AlIn2GaTeSeS2 (space group Pm) by DFT (PBEsol) (remark: doubtful: the cell and its end members may not have kept one structure) -> E_mix (ref. In3GaTeSeS2 and Al3GaTeSeS2, both Pm) 11.84 meV atom⁻¹